At the PBE level, LuCoB2 (Pnma) shows a volume of 10.9 Å³/atom.

At the r2SCAN+U level, MgCo2O3 (C2/m) shows a volume of 9.6 Å³/atom.

According to r2SCAN, WMn2Co4Si (P4/mmm) has a volume of 11.9 Å³/atom.

At the PBE level, Li3YSc2Si3 (Amm2) shows a volume of 18.0 Å³/atom.